Computed values

Task: estimate the HSE06 hybrid DFT result for barium strontium zirconium oxide (BaSr3Zr4O12) (space group P-42m) (+0.5% biaxial strain in the (001) plane).
Answer: calculated smallest direct gap 5.124 eV

Task: estimate the r2SCAN+D3(BJ) result for downeyite (selenium dioxide).
Answer: calculated smallest direct gap 4.221 eV

Q: What does HSE06@PBE give for sodium gallate (NaGaO2) (space group P63/mmc)?
A: The calculated smallest direct gap is 2.949 eV.

Q: What does DFT-LDA give for C5FeO5 (space group C2/c) (+2% biaxial strain in the (001) plane)?
A: The calculated smallest direct gap is 3.696 eV.

Task: estimate the HSE06 hybrid DFT result for magnesium orthosilicate (Mg2SiO4) (space group P-3m1) (-1.5% uniaxial strain along [1-100]).
Answer: calculated smallest direct gap 6.675 eV and median energy of the optical transitions 14.40 eV
In the lab, unstrained Mg2SiO4 (forsterite, Pnma) shows a band gap of 8.8 eV.

Q: What does r2SCAN+SOC give for Cd2SeTe (space group P-4m2)?
A: The calculated smallest direct gap is 0.701 eV.

Q: What does r2SCAN+D3(BJ) give for TeO2Cl2 (space group Fdd2)?
A: The calculated smallest direct gap is 2.413 eV.

Task: estimate the HSE06 hybrid DFT result for C2SiTi (space group Pmc21).
Answer: calculated smallest direct gap 1.483 eV

Task: estimate the DFT-LDA result for C7H5F2NO (space group P21) (at 6 GPa).
Answer: calculated smallest direct gap 3.330 eV

Task: estimate the SCAN0 result for aluminum gallium nitride (AlGaN2) (space group P3m1) (+2.4% uniaxial strain along [11-20]).
Answer: calculated smallest direct gap 4.609 eV

Q: What does HSEsol give for CdFO2Sb (space group P21/m) (-1% uniaxial strain along [010])?
A: The calculated smallest direct gap is 3.048 eV.

Task: estimate the rSCAN result for AgBi2ClS3 (space group P21/m) (+2% biaxial strain in the (001) plane, other dimensions held).
Answer: calculated smallest direct gap 1.405 eV

Task: estimate the HSE06 hybrid DFT result for AsB2Sb (space group Cm) (+3% uniaxial strain along [100]).
Answer: calculated smallest direct gap 1.134 eV, hole mass (harmonic mean over directions) 0.279 m_e, energy relative to the unstrained cell 11.08 meV/atom and uniaxial stress, positive in tension 7.469 GPa

Q: What does EV93 give for lead magnesium sulfide (Pb2MgS3) (space group I4/mmm)?
A: The calculated smallest direct gap is 1.713 eV.

Q: What does B3PW91 give for CaCdO6SZn (space group R3) (remark: doubtful: the cells may differ in a second way, such as a distortion that only some of them made, so their differences needn't come from the stated change)?
A: The calculated smallest direct gap is 4.176 eV.

Q: What does HSE06+D3(BJ) give for Hf2Sn3S4Se6 (space group P3m1) (+0.75% biaxial strain in the (0001) plane)?
A: The calculated smallest direct gap is 1.801 eV.

Q: What does evGW0@r2SCAN give for SSe2TeW2 (space group P3m1) (+0.8% biaxial strain in the (0001) plane)?
A: The calculated smallest direct gap is 1.325 eV.

Task: estimate the HSE06@PBE result for F2Na4SrTe2 (space group P4/mmm).
Answer: calculated smallest direct gap 1.577 eV

Task: estimate the MN12-SX result for BrClCsKO8 (space group R3m).
Answer: calculated smallest direct gap 6.190 eV and median energy of the optical transitions 14.43 eV

Task: estimate the HSE06+D3(BJ) result for C16H6Cl2N4 (space group P21/c).
Answer: calculated smallest direct gap 2.414 eV

Q: What does B1WC give for cesium sodium telluride (Cs3NaTe4) (space group Immm) (-1.6% uniaxial strain along [001])?
A: The calculated smallest direct gap is 1.655 eV.

Q: What does PBEsol+D3 give for C10H6Ga2F4N4 (space group C2/m)?
A: The calculated smallest direct gap is 3.834 eV.

Q: What does GW (G₀W₀@HSE06) give for O8Rb2Se2Sn (space group R-3m)?
A: The calculated smallest direct gap is 6.175 eV.

Q: What does HSE06+D3 give for Xe (space group Fm-3m) (at 4 GPa)?
A: The calculated smallest direct gap is 7.696 eV, the hole mass (harmonic mean over directions) is 0.808 m_e, the shear modulus (Hill average) is 8.03 GPa, the Young's modulus (Hill average) is 21.25 GPa, the elastic constant C11 is 25.61 GPa and the elastic constant C12 is 17.25 GPa.
As measured, Xe (solid, Fm-3m) at ambient pressure has a band gap of 9.3 eV (55 K).